DFT results

Crystal & Symmetry & Case & Theory & Smallest ħω of the three localized H modes in a rigid host lattice [meV] & ħω_2 of H in the frozen host (ω_1 ≤ ω_2 ≤ ω_3) [meV] & Highest of the three localised-mode energies of hydrogen (frozen host) [meV] \\
\hline
HfB2 & P6/mmm & H trapped at a vacancy of Hf, H next to 1 B & r²SCAN & 129 & 144 & 183 \\
titanium silicon carbide (Ti3SiC2) & P6_3/mmc & H interstitial, lowest-energy site, H coordinated by 2 Ti and 3 Si & r²SCAN & 43 & 43 & 168 \\